Computed values

| crystal | space group | method | remark | formation energy per atom [eV atom⁻¹] |
|---|---|---|---|---|
| TaSnS₄ | P6̄m2, #187 | LDA | doubtful: it includes the strain energy of another functional's geometry | -0.68 |
| Pb₅S₂SeTe₂ | C2/m, #12 | r²SCAN | - | -0.58 |
| AsRhF₆ | R3̄, #148 | HSE06 | - | -1.87 |
| YBiTe | P4/nmm, #129 | HSE06 | doubtful: it includes the strain energy of another functional's geometry | -1.20 |
| Mg2PtAl | P63/mmc | PBEsol | - | -0.69 |
| La3RhS2 | I4/mmm | TM | - | -1.65 |
| Lu₃Cu₃SeS₅ | P31m, #157 | r²SCAN | - | -1.55 |
| Mg4GaIn5 | P4/mmm | SevenNet-0 (machine-learned potential) | - | -0.05 |
| Ba2SnP2 | Immm | HSE06 | doubtful: it includes the strain energy of another functional's geometry | -0.84 |
| neptunium diselenide | P4/nmm, #129 | PBEsol | - | -0.93 |
| ZrTaGa4 | P6/mmm | r2SCAN-L | doubtful: it includes the strain energy of another functional's geometry | -0.15 |
| Pb₂In₂S₃Po₂ | P3̄m1, #164 | rVV10 | - | -0.41 |
| Ag₃Ga₂BiSe₆ | C2/m, #12 | BEEF-vdW | - | -0.27 |
| Ga2Al4N3P3 | Cm | AM05 | doubtful: it includes the strain energy of another functional's geometry | -0.63 |
| Mg₃Y₃PtCu₂ | P6̄2m, #189 | HSE06 | doubtful: it includes the strain energy of another functional's geometry | -0.48 |
| CoPt3Ti3Al | C222 | PBEsol | - | -0.78 |
| TiIr₂ | Cmmm, #65 | HSE06 | - | -0.93 |
| Mg2Ta2O7 | C2/m | optB88-vdW | - | -3.21 |
| ordered RuSi₀.₇₅Ge₀.₂₅ | R3, #146 | r²SCAN | - | -0.55 |
| Sc₂AuGe₃ | P3m1, #156 | r²SCAN | - | -0.53 |
| TiNbSe₂Te₂ | P3m1, #156 | HSE06 | doubtful: it includes the strain energy of another functional's geometry | -0.88 |
| h-zirconium ruthenium phosphide | P6̄2m, #189 | rSCAN | doubtful: it includes the strain energy of another functional's geometry | -1.22 |
| InGa₂AlSb₄ | Aem2, #39 | LDA | - | -0.12 |
| Pb₂BeCd₃Se₆ | P3m1, #156 | HSE06 | - | -0.56 |